crystal & system & method & remark & result \\
\hline
α-cristobalite SiO2(101) with 4.9 single silanols per nm² & reaction O-H* + SiMe3(NHSiMe3) → O-SiMe2(NHSiMe3)* + CH4 (first ligand exchange), 1.63 nm² cell & rev-vdW-DF2//r2SCAN+rVV10 & r2SCAN+rVV10 missed its lab check on barriers & activation energy from the adsorbed state 1.74 eV; transition-state energy relative to the separated reactants 0.85 eV; reverse barrier height measured from the adsorbed product state 3.08 eV; maximum rise in energy from any state to a later one on the full reaction and desorption profile 1.74 eV \\
otherwise H-covered Si(001)-2×1, strained by +1.5% in its plane & reaction Cl* + H* → HCl(g) (recombinative desorption) with one atom from each of two neighbouring top atoms that aren't dimerised (SiH-Cl and SiH-H), 2.44 nm² cell & ωB97M-V//r2SCAN+rVV10 with a CCSD(T) cluster correction & r2SCAN+rVV10 missed its lab check on barriers; a lower path may exist & activation energy barrier (E$_{a}$) 2.41 eV; reverse reaction barrier relative to the adsorbed product state 1.58 eV \\